Calculated properties

compound	case	theory	density of states within about 0.2 eV of the Fermi energy [states/eV per atom]
NbS₂ (niobium disulphide)	free-standing 2D crystal	DFT (PBE)	0.836